rhombohedral LiLuS₂ (lithium lutetium sulfide) [R3̄m]; PBEsol; calculated widest DOS gap near the Fermi level E_F 1.742 eV; calculated ε(lowest unoccupied) − ε(highest occupied) 1.742 eV
(100)-oriented tetragonal Ca-Ga compound CaGa₄ surface [I4/mmm], t_film = 10.8 Å; r2SCAN+D3(BJ)-ATM; E_vac − E_F 3.97 eV
LiNbO3-type MgTiO3 [R3c]; r2SCAN+D3(BJ)-ATM; calculated widest DOS gap near the Fermi level E_F 3.899 eV; calculated ε(lowest unoccupied) − ε(highest occupied) 3.899 eV; vs measured: MgTiO3 (R-3): band gap = 3.7 eV (298 K)
MnCo6P4 [P-6m2], neutral Co vacancy (11-fold site), 33-atom cell; HSE06; density of states within about 0.4 eV of the Fermi energy 0.212 states/eV per atom; spin polarization near E_F 49.02 %; total spin magnetic moment of the cell 20.03 μ_B; maximum site-projected spin moment 4.226 μ_B
V2Ru2Ga [Cmcm]; HSE06; calculated band-gap energy 0.00 eV
tetragonal Hf-Zr-Mo-Rh compound HfZrMoRh [P4mm], Ag atom occupying a Rh lattice site, site fraction 1/8; r2SCAN+D3(BJ)-ATM+SOC (remark: doubtful: it includes the strain energy of another functional's geometry); substitution energy E_sub 1.69 eV
Hf2Cr3Si [P63/mmc], La substituting for Hf, 1 in 12; r2SCAN; substitution energy E_sub 2.72 eV
orthorhombic Ag₂NiGaF₈ (silver nickel gallium fluoride) [Cmmm], (010) slab, t_film = 3.7 Å; r2SCAN; E_vac − E_F 7.39 eV
(110)-oriented tetragonal Mg-Hf-Zr compound MgHf₂Zr surface [P4mm], t_film = 8.8 Å; SCAN+rVV10; E_vac − E_F 3.85 eV
cubic BaW₄O₁₂ (barium tungsten oxide) [Im3̄m], P atom occupying an O lattice site, site fraction 1/24; BEEF-vdW (remark: doubtful: it includes the strain energy of another functional's geometry); substitution energy E_sub 6.18 eV
Rh3Al [I4/mmm]; PBEsol; calculated band-gap energy 0.00 eV
(311)-oriented L12 Pt₃Sn surface, t_film = 3.6 Å; LDA (remark: doubtful: it includes the strain energy of another functional's geometry); E_surf 2.01 J m⁻²
Co-Ni compound Co₄Ni, (110) film, ≈8-Å-thick layer, film plane {210} in the underlying cubic frame; mBEEF; total magnetic moment per atom 1.66 Bohr magnetons per atom
ScOI [C2/m], sheet, 1 layer; r2SCAN+D3(BJ); m_h* (harmonic average over directions) 0.479 m_0
L12 Fe3Pt [Pm-3m], Ir substituting for Fe, 1 in 24; HSE06 (remark: doubtful: the cells may be in different spin or electronic states, so their differences needn't come from the stated change); density of states within about 0.4 eV of the Fermi energy 0.419 states/eV per atom; spin polarization near E_F -57.46 %
rhombohedral La₂NiCuO₆ (lanthanum nickel copper oxide) [R3̄]; PBEsol; calculated band-gap energy 0.00 eV